Cu2TaNbO6 [C2/m] / hybrid DFT (HSE06) / calculated bandgap energy 2.62 eV
HfWSe2Te2 [P3m1] / hybrid DFT (HSE06) / calculated bandgap energy 0.00 eV
Zr2TiPt3GeSi2 [Imm2] / hybrid DFT (HSE06) / calculated bandgap energy 1.69 eV
CdHgSe2 [R3m] / TPSS / calculated bandgap energy 0.00 eV